Calculated properties

Rh2In9 (P21/c) was studied in SOGGA, where its D(E) averaged from about 0.4 eV below to about 0.4 eV above EF equals 0.345 states/eV per atom.
Mn2Pd4SnSb (R-3m) was studied in r²SCAN, where its D(E) averaged from about 0.4 eV below to about 0.4 eV above EF equals 0.388 states/eV per atom, its near-EF spin polarization equals -6.91 % and its maximum atom-resolved spin moment equals 4.313 μB.